Simulation summary

Sb2Te3 [C2/m], Sb on Te's site, site 4i at 0.43 0 0.14
functional: DD-RSH-CAM
remark: further charges may be stable
(+1/-1) transition level above the valence band: 0.35 eV
(+1/-1) transition level below the conduction band: 0.04 eV

LaSi5 [#12], (100) surface, top layer Si, then Si and Si
functional: r²SCAN
change in distance of the outermost Si atoms from the slab midplane on relaxation: -0.56 Å

La4Ni2Zn3 [#10], (001) surface, top layer a half-occupied layer of Zn, then La
functional: r²SCAN
workfunction: 3.07 eV

Zn2SnGeP4 [#82], (001) surface, top layer a half-occupied layer of P, then ZnGe, from the bulk band edges
functional: HSE06
electron affinity (EA): 3.96 eV

V2Te9 [#15], (110) surface, top layer 2 Te, then V
functional: r²SCAN+rVV10
change in distance of the outermost Te atoms from the slab midplane on relaxation: 0.11 Å

PbSnTe2 [#123], (110) surface, top layer PbSnTe2, then PbSnTe2, from the bulk band edges
functional: r²SCAN+rVV10
ionization potential (IP): 4.04 eV

cubic disilver oxide, vacancy on the silver sublattice, μi fixed by the host's decomposition phases
functional: r²SCAN with HSE06 band edges
remark: further charges may be stable
formation energy with the Fermi level at midgap: 1.05 eV

Au2(Se2O5)(SeO3)2 [#15], samarium substituting for gold, 4c site (0.25, 0.25, 0)
functional: r²SCAN with HSE06 band edges
zero-phonon line for electron capture in charge state +1: 2.36 eV
lattice reorganization energy λ (e⁻ capture, initial q = +1): 0.72 eV
average vibrational quantum for electron capture by a centre of charge +1: 57 meV
lower bound on the Huang–Rhys factor S for electron capture in charge state +1: 12.7
classical energy barrier to non-radiative electron capture by the defect in charge state +1: 0.93 eV
vertical emission energy for radiative electron capture by the +1 state: 1.64 eV

MgMnPd6 [#107], (101) surface, top layer Mg, then Pd and Mn
functional: r²SCAN
workfunction: 4.01 eV

MnNb2Te6 [#12], (20-1) surface, top layer Te, then 2 Te
functional: r²SCAN+rVV10
magnetization integrated within the sphere around each topmost Mn atom: 3.51 μB

Cd3ZnTe4 [#121], lithium substituting for zinc
functional: HSE06
(0/-1) acceptor level above the valence band: 0.06 eV
(0/-1) acceptor level below the conduction band: 1.65 eV

MgCdTe2 [Pmn21], Te on Cd's site
functional: HSE06
(+2/+1) double donor level above the valence band: 0.26 eV
(+2/+1) double donor level below the conduction band: 2.10 eV
(+1/0) donor level above the valence band: 0.54 eV
(+1/0) donor level below the conduction band: 1.81 eV
(0/-2) transition level above the valence band: 1.55 eV
(0/-2) transition level below the conduction band: 0.80 eV